Calculated properties

## LaPdP (P63/mmc), r2SCAN structure
r2SCAN + SOC + Boltzmann transport with a constant mean free path results
remark: not checked against measurements
Δρ_⊥/ρ_0 (orbital, averaged over three axes, Bλ = 100 T·nm): 0.96 %
Δρ_⊥/ρ_0 (orbital, averaged over three axes, Bλ = 1000 T·nm): 74 %
longitudinal orbital magnetoresistance Δρ/ρ at Bℓ = 100 T nm, averaged over three axes: 0.027 %
longitudinal orbital magnetoresistance Δρ/ρ at Bℓ = 1000 T nm, averaged over three axes: 0.88 %

## Ta₂Te₃ (C2/m, monoclinic), relaxed using the r2SCAN functional, b the shortest axis and a the longest
PBEsol + Boltzmann transport with a constant mean free path results
remark: not checked against measurements; without dispersion, so weakly bound layers or chains may lie too far apart
Δρ_⊥/ρ_0 (orbital, averaged over three axes, Bλ = 100 T·nm): 1.6 %
Δρ_⊥/ρ_0 (orbital, averaged over three axes, Bλ = 1000 T·nm): 54 %
longitudinal orbital magnetoresistance Δρ/ρ at Bℓ = 100 T nm, averaged over three axes: 0.77 %
longitudinal orbital magnetoresistance Δρ/ρ at Bℓ = 1000 T nm, averaged over three axes: 20 %

## Ag₅Ba (P6/mmm, hexagonal), r2SCAN-relaxed structure
HSE06 + Boltzmann transport with a constant mean free path results
remark: not checked against measurements
Δρ_⊥/ρ_0 (orbital, averaged over three axes, Bλ = 100 T·nm): 3.9 %
Δρ_⊥/ρ_0 (orbital, averaged over three axes, Bλ = 1000 T·nm): 70 %
longitudinal orbital magnetoresistance Δρ/ρ at Bℓ = 100 T nm, averaged over three axes: 2.0 %
longitudinal orbital magnetoresistance Δρ/ρ at Bℓ = 1000 T nm, averaged over three axes: 32 %

## BaAl2Ge2 (Pnma), r2SCAN structure, axes b < a < c
r2SCAN + SOC + Boltzmann transport with a constant mean free path results
remark: not checked against measurements; its Fermi surface is small, so slight doping could change this greatly
Δρ_⊥/ρ_0 (orbital, averaged over three axes, Bλ = 100 T·nm): 4.7 %
Δρ_⊥/ρ_0 (orbital, averaged over three axes, Bλ = 1000 T·nm): 240 %
longitudinal orbital magnetoresistance Δρ/ρ at Bℓ = 100 T nm, averaged over three axes: 0.73 %
longitudinal orbital magnetoresistance Δρ/ρ at Bℓ = 1000 T nm, averaged over three axes: 8.0 %

## CaNiGe2 (Cmcm), r2SCAN structure, axes c < a < b
r2SCAN + Boltzmann transport with a constant mean free path results
remark: not checked against measurements
Δρ_⊥/ρ_0 (orbital, averaged over three axes, Bλ = 100 T·nm): 2.1 %
Δρ_⊥/ρ_0 (orbital, averaged over three axes, Bλ = 1000 T·nm): 44 %
longitudinal orbital magnetoresistance Δρ/ρ at Bℓ = 100 T nm, averaged over three axes: 1.0 %
longitudinal orbital magnetoresistance Δρ/ρ at Bℓ = 1000 T nm, averaged over three axes: 15 %

## tetragonal Ni₂BaP₄, r2SCAN-relaxed structure
HSE06 + Boltzmann transport with a constant mean free path results
remark: not checked against measurements
Δρ_⊥/ρ_0 (orbital, averaged over three axes, Bλ = 100 T·nm): 2.4 %
Δρ_⊥/ρ_0 (orbital, averaged over three axes, Bλ = 1000 T·nm): 62 %
longitudinal orbital magnetoresistance Δρ/ρ at Bℓ = 100 T nm, averaged over three axes: 0.96 %
longitudinal orbital magnetoresistance Δρ/ρ at Bℓ = 1000 T nm, averaged over three axes: 17 %

## NiSrSi₃ (I4mm, tetragonal), r2SCAN-relaxed structure
LAK + Boltzmann transport with a constant mean free path results
remark: not checked against measurements
Δρ_⊥/ρ_0 (orbital, averaged over three axes, Bλ = 100 T·nm): 1.3 %
Δρ_⊥/ρ_0 (orbital, averaged over three axes, Bλ = 1000 T·nm): 33 %
longitudinal orbital magnetoresistance Δρ/ρ at Bℓ = 100 T nm, averaged over three axes: 0.59 %
longitudinal orbital magnetoresistance Δρ/ρ at Bℓ = 1000 T nm, averaged over three axes: 13 %

## Pt₂SrAs₂ (P2₁/c, monoclinic), relaxed using the r2SCAN functional, b the shortest axis and a the longest
HSE06 + Boltzmann transport with a constant mean free path results
remark: not checked against measurements
Δρ_⊥/ρ_0 (orbital, averaged over three axes, Bλ = 100 T·nm): 5.4 %
Δρ_⊥/ρ_0 (orbital, averaged over three axes, Bλ = 1000 T·nm): 100 %
longitudinal orbital magnetoresistance Δρ/ρ at Bℓ = 100 T nm, averaged over three axes: 3.1 %
longitudinal orbital magnetoresistance Δρ/ρ at Bℓ = 1000 T nm, averaged over three axes: 38 %

## AuLaGe (P6₃mc, hexagonal), r2SCAN-relaxed structure
LAK + Boltzmann transport with a constant mean free path results
remark: not checked against measurements
Δρ_⊥/ρ_0 (orbital, averaged over three axes, Bλ = 100 T·nm): 1.4 %
Δρ_⊥/ρ_0 (orbital, averaged over three axes, Bλ = 1000 T·nm): 90 %
longitudinal orbital magnetoresistance Δρ/ρ at Bℓ = 100 T nm, averaged over three axes: 0.037 %
longitudinal orbital magnetoresistance Δρ/ρ at Bℓ = 1000 T nm, averaged over three axes: 0.79 %

## Al₂Ca₃Si₂ (Immm, orthorhombic), relaxed using the r2SCAN functional, a the shortest axis and c the longest
LAK + Boltzmann transport with a constant mean free path results
remark: not checked against measurements
Δρ_⊥/ρ_0 (orbital, averaged over three axes, Bλ = 100 T·nm): 0.52 %
Δρ_⊥/ρ_0 (orbital, averaged over three axes, Bλ = 1000 T·nm): 27 %
longitudinal orbital magnetoresistance Δρ/ρ at Bℓ = 100 T nm, averaged over three axes: 0.29 %
longitudinal orbital magnetoresistance Δρ/ρ at Bℓ = 1000 T nm, averaged over three axes: 11 %

## NiLuP (P6₃/mmc, hexagonal), r2SCAN-relaxed structure
r2SCAN + SOC + Boltzmann transport with a constant mean free path results
remark: not checked against measurements
Δρ_⊥/ρ_0 (orbital, averaged over three axes, Bλ = 100 T·nm): 1.4 %
Δρ_⊥/ρ_0 (orbital, averaged over three axes, Bλ = 1000 T·nm): 33 %
longitudinal orbital magnetoresistance Δρ/ρ at Bℓ = 100 T nm, averaged over three axes: 0.097 %
longitudinal orbital magnetoresistance Δρ/ρ at Bℓ = 1000 T nm, averaged over three axes: 2.6 %

## hcp Hf (P63/mmc), r2SCAN structure
r2SCAN + Boltzmann transport with a constant mean free path results
remark: not checked against measurements
Δρ_⊥/ρ_0 (orbital, averaged over three axes, Bλ = 100 T·nm): 0.36 %
Δρ_⊥/ρ_0 (orbital, averaged over three axes, Bλ = 1000 T·nm): 20 %
longitudinal orbital magnetoresistance Δρ/ρ at Bℓ = 100 T nm, averaged over three axes: 0.090 %
longitudinal orbital magnetoresistance Δρ/ρ at Bℓ = 1000 T nm, averaged over three axes: 2.0 %

## ZnHf₅Sb₃ (P6₃/mcm, hexagonal), r2SCAN-relaxed structure
HSE06 + Boltzmann transport with a constant mean free path results
remark: not checked against measurements
Δρ_⊥/ρ_0 (orbital, averaged over three axes, Bλ = 100 T·nm): 4.7 %
Δρ_⊥/ρ_0 (orbital, averaged over three axes, Bλ = 1000 T·nm): 62 %
longitudinal orbital magnetoresistance Δρ/ρ at Bℓ = 100 T nm, averaged over three axes: 2.5 %
longitudinal orbital magnetoresistance Δρ/ρ at Bℓ = 1000 T nm, averaged over three axes: 27 %

## face-centered cubic Au, r2SCAN-relaxed structure
r2SCAN + SOC + Boltzmann transport with a constant mean free path results
remark: not checked against measurements
Δρ_⊥/ρ_0 (orbital, averaged over three axes, Bλ = 100 T·nm): 0.043 %
Δρ_⊥/ρ_0 (orbital, averaged over three axes, Bλ = 1000 T·nm): 2.7 %
longitudinal orbital magnetoresistance Δρ/ρ at Bℓ = 100 T nm, averaged over three axes: 0.083 %
longitudinal orbital magnetoresistance Δρ/ρ at Bℓ = 1000 T nm, averaged over three axes: 5.3 %

## L12 Pt₃Lu, r2SCAN-relaxed structure
r2SCAN + SOC + Boltzmann transport with a constant mean free path results
remark: not checked against measurements
Δρ_⊥/ρ_0 (orbital, averaged over three axes, Bλ = 100 T·nm): 0.63 %
Δρ_⊥/ρ_0 (orbital, averaged over three axes, Bλ = 1000 T·nm): 23 %
longitudinal orbital magnetoresistance Δρ/ρ at Bℓ = 100 T nm, averaged over three axes: 0.41 %
longitudinal orbital magnetoresistance Δρ/ρ at Bℓ = 1000 T nm, averaged over three axes: 20 %

## Pd5AgP (P4/mmm), r2SCAN structure
LAK + Boltzmann transport with a constant mean free path results
remark: not checked against measurements
Δρ_⊥/ρ_0 (orbital, averaged over three axes, Bλ = 100 T·nm): 1.3 %
Δρ_⊥/ρ_0 (orbital, averaged over three axes, Bλ = 1000 T·nm): 52 %
longitudinal orbital magnetoresistance Δρ/ρ at Bℓ = 100 T nm, averaged over three axes: 0.31 %
longitudinal orbital magnetoresistance Δρ/ρ at Bℓ = 1000 T nm, averaged over three axes: 7.3 %